{"formula": "Ga2O3", "sg": "No. 194", "xc": "GFN1-xTB (tight binding)", "energy relative to the C2/m structure [meV/atom]": 102.1}